Calculated properties

Ni$_2$Al$_3$ (P$\bar{3}$m1), Cr-on-Ni substitution ($\mathrm{Cr_{Ni}}$) | r2SCAN | Bader charge of Cr: -0.84 e | magnetic moment of Cr: 3.19 μB | relaxation volume: 8.4 Å³ | shortest Cr-Al distance: 2.48 Å | shortest Cr-Ni distance: 2.68 Å
Ta2C (P-3m1), interstitial Cr | r2SCAN | Bader charge of Cr: -0.95 e | magnetic moment of Cr: 0 μB | relaxation volume: 15.6 Å³ | shortest Cr-Ta distance: 2.35 Å | shortest Cr-C distance: 2.41 Å
Ru$_2$Al$_3$ (I4/mmm), Cr diffusion by exchange with a vacancy, on Ru's site, paired with a vacancy of Ru | r2SCAN | Bader charge of Cr (in the lowest state): -0.05 e | magnetic moment of Cr (in the lowest state): 2.94 μB | relaxation volume (in the lowest state): 0.4 Å³ | shortest Cr-Al distance (in the lowest state): 2.56 Å | shortest Cr-Ru distance (in the lowest state): 2.81 Å